DFT results

With PBE+U, we obtain for Li6NiV2F18 in C2/m, #12 a magnetic moment of 0.07 μB per atom.
Calculations on 2H delafossite cuprous aluminate with LDA yield a computed band gap of 1.92 eV.
When unstrained LaRu3Si2 (phase not stated) is measured, the band gap is 0 eV (a metal, no gap). Calculations on LaRu3Si2 in P6/mmm, #191 ((0001) in-plane biaxial strain of +4.5%) with PBE yield a computed band gap of 0.00 eV.
Calculations on lithium orthotitanate (Li4TiO4) in Cmcm, #63 (+1% [001] uniaxial strain) with LDA (remark: doubtful: the k-points may have missed a band edge, or a crossing of bands) yield an electron effective mass of 3.76 electron masses.
Calculations on rhenium ditelluride (ReTe2) in Pa-3, #205 with rev-vdW-DF2 (remark: doubtful) yield a density of states within about 0.4 eV of the Fermi level of 1.024 states/eV per atom and an energy relative to the trigonal prismatic (2H) structure of 35.12 meV/atom.
With PBEsol, we obtain for ordered Mg0.5Zn0.5O in Ima2, #46 a density of 4.273 g/cm³, a mean distance to the nearest neighbour of 1.967 Å, a lattice constant a of 6.440 Å, a lattice constant b of 6.420 Å and a lattice constant c of 9.149 Å.
With HSE06, we obtain for BAl3N4 in P3m1, #156 a computed smallest direct gap of 5.519 eV.
Experiment gives SiC (P63mc) a hole mass of 1 m_e (4H, 300 K). Calculations on 4H-SiC in P63mc with GFN1-xTB (tight binding) yield a hole mass (harmonic mean over directions) of 1.030 m_e.
With vdW-DF-cx, we obtain for CoRuNi in P3m1, #156 a formation energy of 0.15 eV per atom.
Calculations on Cd3MnAs2I2 in P3m1, #156 (+1% [1-100] uniaxial strain) with PBE yield a largest spin moment on one atom of 4.858 μB.
With r2SCAN, we obtain for a 2D sheet of ReSTe (remark: doubtful) a work function of 3.86 eV.
With PBE+D3(BJ), we obtain for GeSiSb2 in R3m a density of 4.567 g/cm³, a mean distance to the nearest neighbour of 2.613 Å, a lattice constant a of 4.039 Å, a lattice constant c of 26.57 Å and a mean distance from the Ge site to its 3 nearest neighbours of 2.686 Å.